Simulation summary

Y3AlSe6 (Cmc21) | DD-r2SCANH with spin-orbit coupling | energy by which the lowest direct gap exceeds the band gap with the DD-r2SCANH functional: 0.02 eV
ZnBeS2 (I-42d) | DD-r2SCANH with spin-orbit coupling | energy by which the lowest direct gap exceeds the band gap with the DD-r2SCANH functional: 0.00 eV
rhombohedral Sc4Ba3O9 (#166) | DD-r2SCANH with spin-orbit coupling | energy by which the lowest direct gap exceeds the band gap with the DD-r2SCANH functional: 0.29 eV
chalcopyrite AlCuSe2 (#122) | DD-r2SCANH with spin-orbit coupling | energy by which the lowest direct gap exceeds the band gap with the DD-r2SCANH functional: 0.00 eV
monoclinic ErNaCl4 (#13) | DD-r2SCANH (remark: 4f levels left out) | energy by which the lowest direct gap exceeds the band gap with the DD-r2SCANH functional: 0.10 eV
LaAsO3 (P21/c) | DD-r2SCANH with spin-orbit coupling | energy by which the lowest direct gap exceeds the band gap with the DD-r2SCANH functional: 0.15 eV
CuBe2GaS4 (I-42m) | DD-r2SCANH with spin-orbit coupling | energy by which the lowest direct gap exceeds the band gap with the DD-r2SCANH functional: 0.23 eV
SmAl3(BO3)4 (R32) | DD-r2SCANH (remark: 4f levels left out) | energy by which the lowest direct gap exceeds the band gap with the DD-r2SCANH functional: 0.07 eV
rhombohedral HfSr4O6 (#167) | DD-r2SCANH with spin-orbit coupling | energy by which the lowest direct gap exceeds the band gap with the DD-r2SCANH functional: 0.00 eV
rhombohedral Tl2GeTeO6 (#146) | DD-r2SCANH with spin-orbit coupling | energy by which the lowest direct gap exceeds the band gap with the DD-r2SCANH functional: 0.18 eV
PmHO (R-3m) | DD-r2SCANH (remark: 4f levels left out) | energy by which the lowest direct gap exceeds the band gap with the DD-r2SCANH functional: 0.81 eV
tetragonal Zn4RbP3 (#123) | DD-r2SCANH with spin-orbit coupling | energy by which the lowest direct gap exceeds the band gap with the DD-r2SCANH functional: 0.00 eV
orthorhombic CaB2O4 (#60) | DD-r2SCANH | energy by which the lowest direct gap exceeds the band gap with the DD-r2SCANH functional: 0.11 eV
trigonal Ag2BaS2 (#164) | DD-r2SCANH with spin-orbit coupling | energy by which the lowest direct gap exceeds the band gap with the DD-r2SCANH functional: 0.00 eV
rhombohedral Pt3Ca2O8 (#166) | DD-r2SCANH with spin-orbit coupling | energy by which the lowest direct gap exceeds the band gap with the DD-r2SCANH functional: 0.16 eV
Hf2TiO6 (P21/c) | DD-r2SCANH with spin-orbit coupling | energy by which the lowest direct gap exceeds the band gap with the DD-r2SCANH functional: 0.04 eV